With RPBE-D3//r2SCAN+rVV10, we obtain for VOCl<sub>3</sub> on the (101) face of low-cristobalite SiO<sub>2</sub> bearing 4.9 single silanol groups per nm² (associative (non-dissociative) adsorption at 0.61 nm⁻²) (remark: the same calculation in r2SCAN+rVV10 missed its lab check) an adsorption energy (negative if bound) of -0.30 eV.
With HSE06-D3//r2SCAN+rVV10, we obtain for OH adsorbed on Si(111) with monolayer CH<sub>3</sub> termination of the top Si atoms (associative (non-dissociative) adsorption at 0.87 nm⁻²) (remark: not checked against measurements; a bond of the surface opens) an adsorption energy (negative if bound) of -1.30 eV.
With r2SCAN+rVV10//rev-vdW-DF2, we obtain for Ru(CH2CHCHCH2)(PhEt) adsorbed on Ru(0001) (PhEt: ethylbenzene) (remark: the same calculation in rev-vdW-DF2 missed its lab check) an adsorption energy E<sub>ads</sub> (negative = bound) of -3.91 eV and a formation energy (reference species: Ru(s), CH<sub>4</sub>(g), H<sub>2</sub>(g)) of 10.69 eV.
With rev-vdW-DF2, we obtain for CH<sub>3</sub> on O-precovered Ir(111) (quarter monolayer, fcc hollows, 2×2 periodicity) (associative (non-dissociative) adsorption at 0.98 nm⁻²) (remark: not checked against measurements) an adsorption energy (negative if bound) of -2.33 eV.
With r2SCAN+rVV10, we obtain for Hf(NMe2)4 adsorbed on bare amorphous InGaZnO4 (associative (non-dissociative) adsorption at 0.86 nm⁻²) (remark: not checked against measurements; partly dissociated, with a bond stretched by over 18%; one small patch, and a learned potential made the glass) an adsorption energy (negative if bound) of -4.40 eV.
Calculations on NiCp2 adsorbed on bare CoSi2(111), ending in a Si-Co-Si trilayer (coverage 0.91 per nm², intact) with rev-vdW-DF2 (remark: not checked against measurements; partly dissociated, with a bond stretched by over 18%) yield an adsorption energy (negative if bound) of -1.43 eV.
With HSE06-D3//r2SCAN+rVV10, we obtain for O2 adsorbed on amorphous Si3N4 with 4.3 NH2 and 4.3 NH per nm² (coverage 0.86 per nm², intact) (remark: not checked against measurements; one small patch, and a learned potential made the glass; the surface is metastable, as it has a lower form; at best metastable, as a reacted form is lower in r2SCAN+rVV10) an adsorption energy (negative if bound) of -0.15 eV.
Calculations on bis(N,N'-diisopropylacetamidinato)iron adsorbed on hydroxylated α-Al2O3(0001), with 15.3 bridging OH per nm² (associative (non-dissociative) adsorption at 0.73 nm⁻²) with ωB97M-V//r2SCAN+rVV10 (remark: not checked against measurements) yield an adsorption energy (negative if bound) of -1.38 eV.
With RPBE-D3//r2SCAN+rVV10, we obtain for SiH2(NEt2)2 adsorbed on hydroxylated monoclinic HfO2(-111), with 2.3 terminal OH and 2.3 bridging OH per nm² (coverage 0.57 per nm², intact) (remark: not checked against measurements) an adsorption energy (negative if bound) of -0.94 eV.
With r2SCAN+rVV10, we obtain for (benzene)(1,3-cyclohexadiene)ruthenium adsorbed on Mo(110), with half a layer of O in threefold hollows (2×1) (associative (non-dissociative) adsorption at 0.89 nm⁻²) (remark: not checked against measurements; partly dissociated, with a bond stretched by over 18%; at best metastable, as a reacted form is lower in r2SCAN+rVV10) an adsorption energy (negative if bound) of -1.11 eV.
Calculations on EtOH adsorbed on chlorinated rutile TiO2(110), with 2.6 terminal Cl and 2.6 bridging Cl per nm² (associative (non-dissociative) adsorption at 0.87 nm⁻²) with ωB97M-V//r2SCAN+rVV10 (remark: not checked against measurements; depends on the slab's thickness) yield an adsorption energy (negative if bound) of -1.66 eV.
Calculations on vinyltrimethylsilane adsorbed on bare Cu(111) (coverage 1.14 per nm², intact) with r2SCAN+rVV10 (remark: this method missed its lab check) yield an adsorption energy (negative if bound) of -0.88 eV.